Computed values

Within HSE06, Ti on Al's site in wurtzite AlN in P63mc (charge 0, spin 1/2, about Cs symmetry, nucleus: Al with 4 N at 1.88 to 1.90 Å, 3.03 Å from the atom with the most spin, mean of 2 alike) (remark: the isotropic part lacks core polarization) is found to have a ²⁷Al principal hyperfine constant Aii (smallest in magnitude) of 15.1 MHz, a principal ²⁷Al hyperfine coupling of second-largest magnitude of 15.8 MHz and a largest-magnitude principal value of the ²⁷Al hyperfine tensor of 17.9 MHz.

Within r²SCAN+rVV10//rev-vdW-DF2, the reaction CoCp2(g) → Co(s) + 5/3 C6H6(g) (remark: this method missed its lab check, putting depositions too far uphill) is found to have an electronic reaction energy ΔEr of -1.68 eV, a reaction free energy ΔG(T = 200 °C, pi = 1 bar for each gas) of -1.95 eV, a reaction free energy ΔG(T = 300 °C, pi = 1 bar for each gas) of -2.01 eV and a reaction free energy ΔG(T = 400 °C, pi = 1 bar for each gas) of -2.07 eV.

the reaction Ni(acac)2* → Ni(CH3C(O)CHC(CH2)O)(acac)* + H* on Ni/Si-terminated NiSi(111) precovered with 3.9 I per nm² (1.54 nm² cell, acac: acetylacetonate) was studied in harmonic transition-state theory on RPBE//rev-vdW-DF2 (remark: may be too fast, as any rise to the separated fragments isn't counted; the reactant is unbound in this method, so this means little), where its log10(k1/s⁻¹), forward step, T = 200 °C equals -1.4, its log10(k1/s⁻¹), forward step, T = 300 °C equals 1.2 and its log10(k1/s⁻¹), forward step, T = 400 °C equals 3.1.

Cu on Al's site in InAl3P4 in P-43m (an ordered alloy) was studied in DD-RSH-CAM (remark: this method missed its lab check), where its highest stable charge state equals 0.00 e and its lowest stable defect charge state equals -2 e.

N on Se's site at the Se core of the 30° Shockley partial in ZnSe in F-43m (Burgers vector 1/6⟨112⟩, line along ⟨110⟩, glide plane (111), lowest core structure found, one defect per 16.0 Å of line) was studied in r2SCAN, where its distance between N and its closest neighboring atom at the core, charge +1 equals 1.94 angstrom, its Löwdin charge on N at the dislocation core in charge state +1 equals -1.63 e, its distance of the lowest-energy site from the dislocation core centre, charge state +1 equals 3.8 angstrom and its excess Voronoi cell volume in the defect-free core at its preferred segregation site (charge state +1) equals -2.4 %.

Within G0W0@ωB97X-D3(BJ)//ωB97X-D3(BJ), gaseous Sn(O2CH) (name: (formato)tin) (remark: not checked against measurements) is found to have a binding energy of occupied level 7 counted down from the HOMO, degenerate levels counted once of 15.6 eV, a binding energy of occupied level 8 counted down from the HOMO, degenerate levels counted once of 16.4 eV, a binding energy of occupied level 9 counted down from the HOMO, degenerate levels counted once of 17.2 eV, a binding energy of occupied level 10 counted down from the HOMO, degenerate levels counted once of 20.7 eV, a binding energy of occupied level 11 counted down from the HOMO, degenerate levels counted once of 30.7 eV and a binding energy of occupied level 12 counted down from the HOMO, degenerate levels counted once of 33.9 eV.

Within rev-vdW-DF2, the surface reaction AlCl₃* → AlCl₂* + Cl* on NiAl (110), Al/Ni-terminated, carrying 3.7 Cp per nm² beforehand (1.64 nm² cell) (remark: the saddle has no imaginary mode on a rigid slab) is found to have a r(Al···Cl) of the scissile bond in the transition structure of 3.82 angstrom, a net QTAIM charge on the adsorbate in the transition state of -0.37 e and a change in forward activation energy on including zero-point energy of -0.01 eV.

Cl impurity at the Sigma 3 (111) symmetric tilt boundary about [11̄0] in bcc W (one solute atom per 0.70 nm²) was studied in PBEsol (remark: the same calculation in r2SCAN missed its lab check), where its lowest segregation energy, referenced to a substitutional site in bulk W (negative values favour segregation) equals -2.16 eV.

Within PBEsol, interstitial O next to a vacancy of Zr in Zr4Al3 in P6/mmm (vacancy on the 2e Zr site) (remark: not checked against measurements; a lower pair with a displaced host atom isn't counted) is found to have a formation energy relative to the most stable O site in the extreme Zr-rich limit, where a native defect has zero formation energy of 2.37 eV, a formation energy relative to the most stable O site in the extreme Al-rich limit, where a native defect has zero formation energy of 1.18 eV and a formation energy relative to the most stable O site, at the midpoint of the chemical potential range of 1.78 eV.

ZrCl₄ on the fluorinated (111) surface of bixbyite In₂O₃ carrying 10.1 F atoms per nm² (coverage 0.56 per nm², intact) was studied in rev-vdW-DF2//r²SCAN+rVV10 (remark: not checked against measurements; one of several forms of this termination; a bond of the surface opens), where its adsorption energy, defined as E(adsorbate/surface) − E(surface) − E(free adsorbate) equals -1.89 eV.

Within PBEsol, substitutional W on Al sites at the RuAl(110)/TaN(0001) interface (WC-type TaN, Ta-terminated) (one solute atom per 1.51 nm², matched at 6:10 surface cells, rotated by 24.7°, TaN strained by 1.6% and -0.5%) (remark: not checked against measurements; an idealized interface, with no sites tried inside the TaN) is found to have a solute segregation energy to the energetically preferred site from a substitutional site in bulk RuAl (negative if bound) of 0.11 eV.

Within transition-state theory on RPBE with PBEsol's prefactor, a single Mo adatom at an Co-substituted close-packed step of Mo(110), with every second edge atom replaced by Co (remark: the same calculation in r2SCAN+rVV10 missed its lab check on barriers; the added element's arrangement is assumed; the prefactor is assumed, and may be tenfold off) is found to have a step-down hop rate per path at 25 °C of 0.00074 s⁻¹, a step-down hop rate per path at 100 °C of 0.94 s⁻¹, a step-down hop rate per path at 250 °C of 3300 s⁻¹ and a step-down hop rate per path at 400 °C of 300000 s⁻¹.

gaseous MeOCH2CH2OMe (name: 1,2-dimethoxyethane) was studied in G0W0@ωB97X-D3(BJ)//ωB97X-D3(BJ), where its binding energy of occupied level 1 counted down from the HOMO, degenerate levels counted once equals 10.2 eV, its binding energy of occupied level 2 counted down from the HOMO, degenerate levels counted once equals 10.4 eV, its binding energy of occupied level 3 counted down from the HOMO, degenerate levels counted once equals 11.9 eV, its binding energy of occupied level 4 counted down from the HOMO, degenerate levels counted once equals 12.2 eV, its binding energy of occupied level 5 counted down from the HOMO, degenerate levels counted once equals 13.0 eV and its binding energy of occupied level 6 counted down from the HOMO, degenerate levels counted once equals 13.2 eV.

layered hexagonal (held flat) ZnO with Be on 8.33% of the cation sites (clamped to the wurtzite phase's (0001) plane at +2% biaxial strain, one quasi-random Zn44Be4O48 cell) was studied in r²SCAN+rVV10, where its average Bader charge of Zn equals 1.31 e, its average Bader charge of Be equals 1.76 e and its average Bader charge of O equals -1.34 e.

An ordered monolayer of the thiol C12H26S (R-SH → RS* + H*, R = dodecyl, H* on a surface anion) on clean MgO(100) surface (4.55 molecules per nm², 2 per cell) was studied in rev-vdW-DF2 (remark: this kind of calculation missed its lab check; protons moved, so the layer isn't quite the equation's product), where its SAM thickness (uncoated surface's top atom to molecules' top atom, H atoms excluded) equals 14.7 angstrom.

an additional K atom dissolved in a-SiC:H (42% H) (charge +1, mean over cells) was studied in RPA on r²SCAN's orbitals (remark: not checked against measurements; the glass is a bond-switching model; from 1 of 3 cells), where its migration-barrier difference from r2SCAN for moving 10 Å out of the lowest-energy site equals -0.02 eV.

Within r2SCAN, a pair made of a substitutional Al impurity and a substitutional Te impurity in c-silicon (net spin 0 μB at charge +1 and 1 μB at charge 0) (remark: depends on the cell's size) is found to have a mass-weighted lattice relaxation ΔQ between the +1 and 0 charge states of 0.77 amu^½ Å and a maximum ionic displacement between the +1 and 0 charge states of 0.05 angstrom.

Within r²SCAN on r²SCAN+rVV10 geometries, Ti in place of Al at the 180° domain wall on (10-10) in wurtzite AlN (the zigzag inversion boundary IDB*, charge +1, one defect per 185 Å² of wall, wall moving held flat) (remark: not checked against measurements; uncorrected for its images' field, which can attract the wall) is found to have an activation energy for the domain wall to step through the defect (easier direction) of 5.551 eV, a migration barrier for the domain-wall step through the defect, harder direction of 5.583 eV, an Ea for domain-wall motion past the defect (overall, easy direction) of 6.077 eV and a highest overall energy barrier for domain-wall motion past the defect in the harder direction of 6.080 eV.

Within r²SCAN+rVV10, a shorted MIM capacitor with a wurtzite Al₀.₆₇Sc₀.₃₃N(0001) dielectric and Pt(111) electrodes (8 cation planes thick, ordered alloy with zigzag chains of the rarer cation, fcc Pt strained to fit the film, abrupt single-domain model, polarized from bottom to top, with one N vacancy in the outermost layer at the bottom interface, one per 55 Å², neutral cell, planes counted from the interface that the polarization points away from) (remark: not checked against measurements) is found to have a defect-induced Δ(E_band − EF) in cation plane 1 of -0.39 eV, a defect-induced Δ(E_band − EF) in cation plane 2 of -0.17 eV, a defect-induced Δ(E_band − EF) in cation plane 3 of -0.09 eV, a defect-induced Δ(E_band − EF) in cation plane 4 of -0.08 eV, a defect-induced Δ(E_band − EF) in cation plane 5 of -0.07 eV and a defect-induced Δ(E_band − EF) in cation plane 6 of -0.05 eV.

Within r2SCAN, a Zn atom (neighbours O at 1.90, 1.95 and 2.05 Å; nearest metal Zn at 2.85 Å; 2.08 Å from the defect) with the most spin in its sphere at an O vacancy holding one H (charge 0; as H on metal; the missing O was bonded to 1 Ga and 2 Zn; nearest metals Ga at 1.7 Å, Zn at 2.0 Å, Zn at 2.1 Å, Ga at 2.9 Å and Zn at 3.3 Å) in amorphous Ga-Zn oxide (Ga:Zn = 1:1) (remark: not checked against measurements; a learned potential made the glass; it may ionize in a larger cell; the isotropic part lacks core polarization; this form is never the stable one in HSE06) is found to have an isotropic part of the ⁶⁷Zn hyperfine interaction of 529 MHz, a smallest-magnitude principal value of the ⁶⁷Zn hyperfine tensor of 517 MHz, a principal ⁶⁷Zn HFCC (middle in magnitude) of 519 MHz and a ⁶⁷Zn hyperfine coupling Azz (largest-magnitude principal value) of 552 MHz.

the sublimation In2(C4H11OSi)2(CH2SiMe3)4(s) → In2(C4H11OSi)2(CH2SiMe3)4(g) (C4H11OSi has SMILES C[Si](C)(C)C[O-], CH2SiMe3 has SMILES C[Si](C)(C)[CH2-]) (molecular crystal, space group P-1, 2 formula units per primitive cell, hypothetical packing copied from the Ga analogue) was studied in rev-vdW-DF2 (remark: this method missed its lab check on differences between like compounds; probably too high, as the crystal has no thermal expansion or disorder; a very soft mode may overstate the entropy and pressure), where its subl. entropy (298 K, 1 bar) equals 311 J/(mol K).

Se-substituted polar orthorhombic Hf₀.₅Zr₀.₅O₂ (Pca2_1) with Se on 1.56% of the anion sites (stress-free, one quasi-random Hf16Zr16O63Se cell, uniform polarization reversal with oxygen crossing the cation planes, through Pbcm) was studied in r²SCAN+rVV10 (remark: this method missed its lab check; real films switch at far lower fields), where its theoretical intrinsic coercivity from the steepest slope of the polarization-reversal path, forward equals 13.3 MV/cm and its backward-switching intrinsic Ec, from the steepest gradient of the energy–polarization path equals 13.9 MV/cm.

Within HSE06, C_O defect near the interface between amorphous Al₂O₃ and the amorphous InGaZn₄O₇ beneath it (0.3 Å into the amorphous Al2O3 from interface 1) (remark: one site in one model; a metastable level; includes a wider rearrangement of the stack; this method missed its lab check) is found to have an ε(+4/+3) − E_VBM, a-InGaZn₄O₇ of 2.13 eV, an ε(+3/+2) − E_VBM, a-InGaZn₄O₇ of 1.93 eV and an ε(-1/-2) − E_VBM, a-InGaZn₄O₇ of 2.45 eV.

wurtzite-type AlN with magnesium substituted on 8.33% and germanium on 8.33% of the cation sites (stress-free, one quasi-random Al40Mg4Ge4N48 cell, uniform polarization reversal through the layered hexagonal structure) was studied in LDA (remark: not checked against measurements), where its polarisation switching barrier equals 195.4 meV per formula unit, its energy difference between the reversed and initial states at fixed dopant positions equals 2.2 meV per formula unit and its half the switched polarization along c equals 135.1 μC/cm2.

Within r2SCAN, a Ga atom (with a share of the trapped electrons; neighbours O at 1.91, 1.93 and 1.94 Å; nearest metal Zn at 2.54 Å; 1.44 Å from the defect) at an O vacancy with one H 2.1 Å away (charge -1; as H on metal; the missing O was bonded to 1 Ga and 2 Zn; the metals nearest to the vacant site are Ga at 1.4 Å, Zn at 1.7 Å, Zn at 1.7 Å, Zn at 2.9 Å and Ga at 3.2 Å) in amorphous Ga-Zn mixed oxide with a molar Ga-to-Zn ratio of 1:5 (remark: such values missed their lab check; a learned potential made the glass; metals trap two of the electrons, and in HSE06 such forms are almost never as stable as charge +1) is found to have a ⁷¹Ga quadrupole coupling constant (C_Q) of -21.1 MHz and an electric field gradient asymmetry parameter of 0.34.

The band of the antisymmetric C-H stretch of CH3 bonded to N (the higher in wavenumber of 2 such; 5 modes per cell) at the reacting site after the step O-SiMe3* + Sn(NMe2)4 → O-Sn(NMe2)3* + SiMe3(NMe2) (earlier: SiMe3(NMe2) binds at O-H and loses NMe2 as HNMe2) on α-cristobalite SiO₂(101) slab bearing 4.9 single silanols (≡Si-OH) per square nanometer of surface (1.6 nm² cell) was studied in PBEsol (remark: not checked against measurements; the product may have lower forms; rough, from few k-points), where its total in-plane IR intensity per cell (both components added) equals 34 km/mol.

Within harmonic transition-state theory on RPBE//rev-vdW-DF2, the Ti(CH₃)_ads → Ti_ads + CH₃_ads step on the Si/Ti-terminated Ti₅Si₃(0001) surface (remark: the program warned about an electronic state) is found to have a log10(k1/s⁻¹), forward step, T = 200 °C of 4.9, a log10(k1/s⁻¹), forward step, T = 300 °C of 6.3, a log10(k1/s⁻¹), forward step, T = 400 °C of 7.2 and a log10 of the reverse rate constant in s⁻¹ at 300 °C, per site at unit coverages of 4.1.

interstitial H in amorphous In-Si oxide (In:Si = 5:1) (155-atom sample no. 5) was studied in DD-PBE0 + transition-state theory with r²SCAN prefactors (remark: a learned potential made the glass; the activation energy is too high, to judge by measurements on In-Ga-Zn oxides), where its Ea(D) of the defect (q = +1, 100–400 °C) equals 1.17 eV and its common logarithm of the pre-exponential diffusion constant D₀ in cm² s⁻¹, charge state +1, 100 to 400 °C equals -1.3.

Within transition-state theory with Eckart tunneling on r²SCAN-D4//ωB97X-D3(BJ), the gas-phase reaction HfCpCl3 + Si(OH)(OSiH3)3 → Hf(OH)Cl3 + Si(OSiH3)3(cyclo[CHCHCHCHCH]) (second reactant: a molecular model of a lone silanol; surface modeled: silica) (remark: not checked against measurements; another of the model's groups binds in the highest saddle, which may lie too low) is found to have a log₁₀ of the rate coefficient in cm³ molecule⁻¹ s⁻¹ at 100 °C in the high-pressure limit of -34.6, a log₁₀ of the rate coefficient in cm³ molecule⁻¹ s⁻¹ at 200 °C in the high-pressure limit of -31.3, a log₁₀ of the rate coefficient in cm³ molecule⁻¹ s⁻¹ at 300 °C in the high-pressure limit of -29.0 and a log₁₀ of the rate coefficient in cm³ molecule⁻¹ s⁻¹ at 400 °C in the high-pressure limit of -27.4.

the encounter complex for gas-phase conversion of ZrH₂F₂ and AlH₃ into ZrH₃F and AlH₂F by ligand exchange (singlet) was studied in ωB97X-D3(BJ), where its interatomic distance R(Zr-F) for the bond cleaved during the reaction equals 1.90 angstrom, its Mayer bond order of the reaction's scissile Zr–F bond equals 0.95, its interatomic distance R(Al-H) for the bond cleaved during the reaction equals 1.70 angstrom, its Mayer bond order of the reaction's scissile Al–H bond equals 0.56, its distance between the Zr and H atoms that become bonded in the reaction equals 2.05 angstrom and its Mayer bond order (MBO) of the Zr–H bond created during the reaction equals 0.39.

An O atom (bonded to 1 Ga and 3 Zn at 1.89 to 2.01 Å) in amorphous Ga-Zn mixed oxide with a molar Ga-to-Zn ratio of 1:2 (defect-free, quenched sample 5) was studied in HSE06 on r²SCAN geometries (remark: such values missed their lab check; a learned potential made the glass), where its ¹⁷O quadrupolar coupling constant C_Q equals -2.40 MHz.

Within HSE06 on r²SCAN geometries, an In atom (bonded to 6 O at 2.16 to 2.23 Å) in amorphous In-Zn mixed oxide with a molar In-to-Zn ratio of 2:1 (defect-free, quenched sample 5) (remark: such values missed their lab check, which had only other elements; a learned potential made the glass) is found to have a ¹¹⁵In nuclear quadrupole coupling constant (C_Q) of -136 MHz.